First-principles data

1. Sc2FeSnSi (C2/m): r²SCAN elastic constant (C44) 53.8 GPa, elastic constant (C55) 57.3 GPa, elastic constant (C66) 64.6 GPa, elastic constant (C15) -3.4 GPa, elastic constant (C25) 1.8 GPa, elastic constant (C35) 2.1 GPa
2. NiGe2 (Pnnm): r²SCAN elastic constant (C44) 33.2 GPa, elastic constant (C55) 94.6 GPa, elastic constant (C66) 84.1 GPa
3. Sn4Sr4O11 (P1, triclinic): r²SCAN elastic constant (C44) 77.7 GPa, elastic constant (C55) 69.7 GPa, elastic constant (C66) 49.2 GPa, elastic constant (C14) -1.7 GPa, elastic constant (C15) 9.4 GPa, elastic constant (C16) 21.5 GPa
4. PtCoCa2O6 (P-1, triclinic): r²SCAN+U elastic constant (C11) 233 GPa, elastic constant (C12) 132 GPa, elastic constant (C13) 144 GPa, elastic constant (C22) 214 GPa, elastic constant (C23) 132 GPa, elastic constant (C33) 263 GPa
5. Zr4MgSc5 (P4/mmm, tetragonal): r²SCAN elastic constant (C11) 116 GPa, elastic constant (C12) 26.6 GPa, elastic constant (C13) 50.7 GPa, elastic constant (C33) 88.9 GPa, elastic constant (C44) 46.8 GPa, elastic constant (C66) 20.3 GPa
6. CuTi3V2P6O24 (P1, triclinic): r²SCAN+U elastic constant (C11) 207 GPa, elastic constant (C12) 107 GPa, elastic constant (C13) 82.4 GPa, elastic constant (C22) 197 GPa, elastic constant (C23) 109 GPa, elastic constant (C33) 221 GPa
7. TeSe (I4/m, tetragonal): r²SCAN+rVV10 elastic constant (C16) -4.0 GPa
8. La8P4S3 (C2/m, monoclinic): r²SCAN+rVV10 elastic constant (C11) 168 GPa, elastic constant (C12) 24.6 GPa, elastic constant (C13) 26.8 GPa, elastic constant (C22) 164 GPa, elastic constant (C23) 28.7 GPa, elastic constant (C33) 163 GPa
9. ZrSe2S (P21/m, monoclinic): r²SCAN+rVV10 elastic constant (C11) 89.9 GPa, elastic constant (C12) 21.9 GPa, elastic constant (C13) 12.5 GPa, elastic constant (C22) 134 GPa, elastic constant (C23) 15.0 GPa, elastic constant (C33) 45.8 GPa
10. C18H20N2NiO4 (P-1, triclinic): r²SCAN+rVV10 elastic constant (C24) 1.5 GPa, elastic constant (C25) 0.0 GPa, elastic constant (C26) -1.3 GPa, elastic constant (C34) -2.4 GPa, elastic constant (C35) 3.8 GPa, elastic constant (C36) 2.2 GPa
11. Ir2Mg2Si3 (C2/m, monoclinic): r²SCAN elastic constant (C46) -8.0 GPa
12. MnSr3N3 (Cmcm, orthorhombic): r²SCAN elastic constant (C44) 41.3 GPa, elastic constant (C55) 30.9 GPa, elastic constant (C66) 31.5 GPa
13. In3Au2Pd (Cmmm, orthorhombic): r²SCAN (remark: elastically unstable) elastic constant (C44) -6.0 GPa, elastic constant (C55) 58.5 GPa, elastic constant (C66) 24.9 GPa
14. Na4NpO4(OH)3·2H2O (P-1, triclinic): r²SCAN elastic constant (C45) 0.4 GPa, elastic constant (C46) 0.2 GPa, elastic constant (C56) -3.2 GPa
15. KAsO3 (potassium metaarsenate) (P-1, triclinic): r²SCAN elastic constant (C11) 44.6 GPa, elastic constant (C12) 14.7 GPa, elastic constant (C13) 9.7 GPa, elastic constant (C22) 45.3 GPa, elastic constant (C23) 8.5 GPa, elastic constant (C33) 56.1 GPa
16. La3NTeSe (P21/m, monoclinic): r²SCAN+rVV10 elastic constant (C46) 3.0 GPa
17. Pd5Ge2 (C2/c): r²SCAN elastic constant (C44) 23.3 GPa, elastic constant (C55) 27.4 GPa, elastic constant (C66) 41.0 GPa, elastic constant (C15) 26.8 GPa, elastic constant (C25) 20.8 GPa, elastic constant (C35) -5.8 GPa
18. MoErC2 (Pnma, orthorhombic): r²SCAN elastic constant (C44) 124 GPa, elastic constant (C55) 138 GPa, elastic constant (C66) 124 GPa
19. Bi2SiO5 (bismuth metasilicate) (C2/c, monoclinic): r²SCAN elastic constant (C46) 0.4 GPa
20. Ga4Mn3 (C2/m, monoclinic): r²SCAN elastic constant (C44) 19.1 GPa, elastic constant (C55) 44.1 GPa, elastic constant (C66) 65.6 GPa, elastic constant (C15) 10.5 GPa, elastic constant (C25) -11.3 GPa, elastic constant (C35) 11.0 GPa
21. NbScCa2O6 (C2/m, monoclinic): r²SCAN elastic constant (C46) -0.8 GPa
22. ZnCo4Fe (Cmmm, orthorhombic): r²SCAN elastic constant (C44) 149 GPa, elastic constant (C55) 41.5 GPa, elastic constant (C66) 149 GPa
23. Zr6CN5 (C2/m): r²SCAN elastic constant (C11) 462 GPa, elastic constant (C12) 144 GPa, elastic constant (C13) 157 GPa, elastic constant (C22) 462 GPa, elastic constant (C23) 164 GPa, elastic constant (C33) 442 GPa
24. Ti3Mo3B4 (Amm2): r²SCAN elastic constant (C44) 213 GPa, elastic constant (C55) 200 GPa, elastic constant (C66) 208 GPa